According to DFT (PBEsol), the Pt-Hg-Ga-Pb compound PtHg2GaPb2 (space group #166) has a density of states within about 0.2 eV of the Fermi level of 0.381 states/eV per atom.
At the DFT-LDA level, the Ca-Cd compound CaCd (space group #166) shows a density of states within about 0.2 eV of the Fermi level of 0.857 states/eV per atom.
According to DFT (PBEsol), the Cd-Ag-Cu compound CdAgCu (space group #74) (-2% biaxial strain in the (010) plane) has a density of states within about 0.2 eV of the Fermi level of 0.330 states/eV per atom, an energy relative to the unstrained cell of 5.507 meV/atom and a mean in-plane stress, positive in tension of -2.773 GPa.
At the DFT (PBEsol) level, KCrAs (space group P4/nmm) shows a density of states within about 0.2 eV of the Fermi level of 0.834 states/eV per atom and a largest spin moment on one atom of 1.884 μB.